Calculated properties

We ran a collision-limit estimate on r2SCAN-D4//PBE0-D3(BJ) on the gas-phase reaction HfCl2(OH)2 → HfCl2(OH) + OH (remark: not checked against measurements) and found that its upper limit of log10 k∞ (k∞ in s⁻¹) at 200 °C is -41.9, its upper limit of log10 k∞ (k∞ in s⁻¹) at 300 °C is -31.6 and its upper limit of log10 k∞ (k∞ in s⁻¹) at 400 °C is -24.4.

We ran CCSD(T)//PBE0-D3(BJ) on the gas-phase reaction [NbF5]2 → 2 NbF5 (remark: not checked against measurements) and found that its dissociation enthalpy at 298 K is 104.3 kJ/mol.

We ran HSE06 on a C dangling bond (backed by three Si, a C adatom over a second-layer C) near the interface of SiO2 on the polar faces of 4H-SiC (model 2) (0.4 Å into the amorphous SiO2 from interface 1, the Si face, (0001), of 4H-SiC against SiO2, Fermi level at the VBM of 4H-SiC, against H2 molecules) (remark: one site in one model; not checked against measurements) and found that its formation energy in charge state +1, referenced to the H-passivated site is -0.11 eV, its formation energy in charge state 0, referenced to the H-passivated site is 2.41 eV and its formation energy in charge state -1, referenced to the H-passivated site is 5.79 eV.

When the gas-phase dissociative electron attachment e⁻ + NiCl2(NCMe) → NiCl(NCMe) + Cl⁻ (NCMe: acetonitrile) is calculated with B2GP-PLYP-D3(BJ)//ωB97X-D3(BJ) (remark: not checked against measurements), the 0 K thermochemical threshold energy is -1.12 eV.

We ran transition-state theory on optB88-vdW//r2SCAN+rVV10 on the reaction O-H* + Hf(NMe2)4 → O-Hf(NMe2)3* + HNMe2 (Hf(NMe2)4 = tetrakis(dimethylamido)hafnium) at a full inhibitor layer of tris(dimethylamino)(methyl)silane (bound by SiMe(NMe2)3 + H* → SiC5H15N2* + C2H7N; 1.4 per nm²), less one molecule per cell, on amorphous SiO2 with 4.1×10¹⁴ OH/cm² (in-plane cell area 1.45 nm², pressure of the gas 10 Pa) (remark: not checked against measurements; an upper limit; one patch of a glass that a learned potential made; the slab has a lower form; with estimated vibrations) and found that its log10 of the reactive sticking probability at 250 °C is 0.0.

We ran r2SCAN with half a core hole on an O atom (neighbours Zn at 2.05 Å (which has 4 O), In at 2.17 Å (5 O), In at 2.19 Å (3 O), In at 2.30 Å (6 O); 2.94 Å from the defect) at an O vacancy (charge 0; the missing O was bonded to 2 In and 1 Zn; nearest metals In at 1.8 Å, Zn at 2.2 Å, In at 2.5 Å, Ga at 3.3 Å and In at 3.6 Å) in low-density amorphous InGaZnO4 (4.75 g/cm³) (remark: such values missed their lab check; a learned potential made the glass; includes a lasting rearrangement of the glass) and found that its defect-induced shift of the same atom's O K-edge onset is -0.47 eV and its O K-edge XAS spectral centroid relative to that of the same atom in the absence of the defect is -0.17 eV.

When a surface Al atom (bonded to 5 O, and to O of the adsorbate; 1.9 Å below the adsorbate-free surface's top heavy atom) beside intact adsorbed acetylacetone (enol) on a-Al2O3 with OH coverage of 7.2 nm⁻² (at a coverage of 0.90/nm²) is calculated with r2SCAN ΔSCF on r2SCAN+rVV10 geometries (remark: one small patch, and a learned potential made the glass; the surface is metastable, as it has a lower form), the Al 2p3/2 binding energy shift relative to the substrate peak is 0.76 eV, the Al 2p3/2 BE shift from the substrate line (initial-state part only) is 0.64 eV and the Al 2p3/2 XPS shift due to final-state effects, measured from the substrate's own peak is 0.12 eV.

When the removal of one surface atom as ZnF2(g) on initially pristine wurtzite ZnO(10-10) with HF adsorbed at 4.5 nm⁻² (1.34 nm² surface cell) is calculated with HSE06//r2SCAN+rVV10 (remark: not checked against measurements; a rebuilt layer, which a real surface needn't reach; an upper bound), the lowest removal energy found among the sites, with any ligands supplied by the surface is 4.00 eV.

We ran transition-state theory on optB88-vdW//r2SCAN+rVV10 on the reaction MoCl5 → MoCl5* (in which the surface's Si-N bond parts) on non-crystalline Si3N4 with 4.3 surface NH2 and 4.3 surface NH per square nanometer (in-plane cell area 1.16 nm², pressure of the gas 10 Pa) (remark: r2SCAN+rVV10 missed its lab check on sticking probabilities; includes a surface proton's move; its edge-sharing tetrahedra may be unusually reactive; one patch of a glass that a learned potential made; the product can fall back, so it assumes a further step that takes 1 s; the slab has a lower form; with estimated vibrations) and found that its log10 of the net rate per site in s⁻¹ at 150 °C, ignoring competing reactions is -8.6, its log10 of the net rate per site in s⁻¹ at 250 °C, ignoring competing reactions is -6.9, its log10 of the net rate per site in s⁻¹ at 350 °C, ignoring competing reactions is -5.8 and its log10 of the net rate per site in s⁻¹ at 450 °C, ignoring competing reactions is -5.0.

When Zr migration by the interstitial mechanism in HfO2 in Pca21 (path: the lowest for long-range travel along one line, charge +4) is calculated with PBEsol (remark: depends on the cell's size; a rival form or path lies close; not checked against measurements), the lowest principal value of the elastic dipole difference, saddle point minus orientation-averaged ground state (positive = expansive) is -11.2 eV, the second-largest eigenvalue of the migration dipole tensor P_sad − ⟨Pgs⟩, ground state averaged over its orientations, positive sign for dilation is -3.6 eV and the max. principal value of the migration dipole tensor, transition state minus orientational average of the ground state (> 0 for expansion) is 11.1 eV.

When a Zn atom (bonded to 4 O; 3.75 Å from the defect) at interstitial H (charge -1; as a hydroxyl; nearest metals Zn at 2.5 Å, Zn at 2.7 Å, Zn at 2.8 Å, Ga at 2.9 Å and Ga at 3.0 Å) in a-GaZnO (Ga:Zn = 1:2) is calculated with r²SCAN (remark: such values missed their lab check; a learned potential made the glass; it may ionize in a larger cell; metals trap two of the electrons, and in HSE06 such forms are almost never as stable as charge +1; the sign means little, as η is near 1), the ⁶⁷Zn NMR quadrupolar coupling parameter C_Q is -13.5 MHz and the quadrupolar asymmetry parameter ηQ is 0.91.

When the reaction Ru(acac)(CO)* → Ru(CO)* + acac* on Al-terminated RuAl(100) (acac: acetylacetonate) is calculated with harmonic transition-state theory on RPBE//rev-vdW-DF2, the log10 k_fwd (s⁻¹) at 200 °C is 13.0, the log10 k_fwd (s⁻¹) at 300 °C is 13.1, the log10 k_fwd (s⁻¹) at 400 °C is 13.1 and the log₁₀(k_−1/s⁻¹), reverse step, per site with θ = 1 for each reacting adsorbate, T = 300 °C is 12.5.